Calculated properties

r2SCAN+rVV10 gives an isolated Cu adatom on 2 ML of pseudomorphic Au on Ru(0001) (remark: the added element's arrangement is assumed) an adatom–Au bond length (shortest) at the most stable site of 2.50 Å, an adsorption height at the most stable site, measured from the clean surface's topmost atom of 1.83 Å, a Bader charge at the most stable site of 0.36 e and an unsigned Hirshfeld spin moment of the adatom in its ground-state adsorption site of 0.00 μB.